Calculated properties

Within HSE06 on r2SCAN+rVV10 geometries, held-flat layered hexagonal ZnO with S on the anion site at 2.08% occupancy (stress-free, Zn48O47S cell) (remark: this method missed its lab check) is found to have a computed band gap (counting any defect levels) of 2.43 eV.
Within r²SCAN, B on C's site next to Sc on Si's site in 4H-SiC in P63mc (in its lowest form at each charge) (remark: not checked against measurements) is found to have a lowest principal value of the elastic dipole (positive if it expands the crystal) (charge -1, Fermi level at the valence band top) of 13.6 eV, a middle principal value of the elastic dipole (positive if it expands the crystal) (charge -1, Fermi level at the valence band top) of 21.4 eV and a highest principal value of the elastic dipole (positive if it expands the crystal) (charge -1, Fermi level at the valence band top) of 22.4 eV.
Within r2SCAN+rVV10, the band of the umbrella of CH3 bonded to N (mixed with the antisymmetric deformation of CH3 bonded to Si; 2 modes per cell) at the reacting site after the step SiMe3(NMe2) → SiMe3* + NMe2* on uncovered MgO(100) (1.4 nm² cell) (remark: such values missed their lab check in r2SCAN+rVV10; the product may have lower forms) is found to have a harmonic wavenumber of the band's lowest mode of 1393 cm-1 and a harmonic wavenumber of the band's highest mode of 1425 cm-1.
Within ωB97M-V//ωB97X-D3(BJ), the gas-phase protolysis HfH3Cl + H2 → HfH4 + HCl (remark: this method missed its lab check on transition metals' reaction enthalpies) is found to have a reaction enthalpy at 298 K of 210.1 kJ/mol, a Gibbs energy of reaction at 100 °C and 1 bar of 206.9 kJ/mol, a Gibbs energy of reaction at 200 °C and 1 bar of 206.3 kJ/mol, a Gibbs energy of reaction at 300 °C and 1 bar of 205.9 kJ/mol and a Gibbs energy of reaction at 400 °C and 1 bar of 205.6 kJ/mol.
The ligand transfer F* + Al(CH3)2(OCH3) → OCH3* + AlF(CH3)2, which hands OCH3 to a top Li atom (originally bonded to 5 F) on LiF (100) (1.18 nm² cell) was studied in HSE06-D3(BJ)//r2SCAN+rVV10 (remark: r2SCAN+rVV10 missed its lab check on barriers; a lower path may exist), where its activation barrier (from the adsorbed state) equals 1.39 eV, its transition-state energy (relative to the separated reactants) equals -0.36 eV, its reverse barrier (from the adsorbed products) equals 0.86 eV and its overall barrier (largest rise from any state to a later one, desorption included) equals 2.07 eV.
N on O's site near the interface of amorphous Al2O3 on amorphous InGa3Zn2O8 (6.3 Å into the amorphous InGa3Zn2O8 from interface 1) was studied in TASK (remark: one site in one model; one charge is only metastable; the glass itself may hold the carrier; includes a wider rearrangement of the stack; an unsure charge correction; its depth differs with its charge; the same calculation in HSE06 missed its lab check), where its transition level above valence band of amorphous InGa3Zn2O8 (+3/+2) equals 3.00 eV.
Within PBEsol, a SnS-type PbSnSeTe monolayer with Sn and Se on top and Pb and Te on the bottom (in a form with the polar displacement along the diagonal, on its own relaxed lattice) (remark: not checked against measurements) is found to have an energy relative to the polar form of 7.30 meV per 4-atom cell.
Sn-site Cr in rutile SnO2 (charge 0, spin 1, about D2h symmetry, nucleus: Sn with 6 O at 2.06 to 2.08 Å, 3.69 Å from the atom with the most spin, mean of 4 alike) was studied in HSE06 (remark: the isotropic part lacks core polarization), where its principal ¹¹⁹Sn hyperfine value (smallest in size) equals -25.8 MHz, its principal ¹¹⁹Sn hyperfine value (middle in size) equals -26.1 MHz and its principal ¹¹⁹Sn hyperfine value (largest in size) equals -29.4 MHz.
Within ωB97M-V/SMD//B3LYP-D4, OH⁻-induced splitting of AlCl2(H2O)-PH2 (AlP model cluster) at its Al–P bond under aqueous conditions (3 further explicit waters, etchant at 1 mol/L, hydrolysis) (remark: this method missed its lab check; a lower path may exist; the metal has fewer neighbors than in many solids, so may react far more easily than its film; the metal may hold too few waters; ωB97M-V's barriers on metals are below measured ones) is found to have a Gibbs energy barrier at 25 °C (largest rise from the reactants or any minimum reached first) of 46.1 kJ/mol and a log10 of the Eyring rate per bond in s⁻¹ (25 °C, 1 mol/L of etchant) of 4.7.
Within r²SCAN, the complex formed by As-site Si and an As-site vacancy in zincblende GaAs (net spin 1 μB at charge +1 and 0 μB at charge 0) (remark: one charge is never the lowest (negative U); one vibration describes it poorly; one charge would lose its carrier to a band; such barriers missed their lab check, and real ones can be far lower) is found to have a classical capture barrier from the configuration-coordinate curves (electron capture at charge +1) of 0.47 eV and a classical capture barrier from the configuration-coordinate curves (hole capture at charge 0) of 0.23 eV.
Within RPBE//r2SCAN+rVV10, the reaction BH3(g) → BH2* + H* (dissociative adsorption; BH2 goes to the Ge atom and H to the Sn atom) at neighbouring atoms of two dimers in one row (bare Ge and bare Sn) on clean Ge(001)-(2×1) surface (2.56 nm² cell) (remark: not checked against measurements) is found to have a reaction energy (from the separated reactants to the product) of -0.21 eV.
Within HSE06, Ru in an interstitial position in zincblende AlAs in F-43m (in the lowest form on its migration path) (remark: not checked against measurements) is found to have an isotropic principal value of the elastic dipole (positive if it expands the crystal) (charge 0) of 2.6 eV.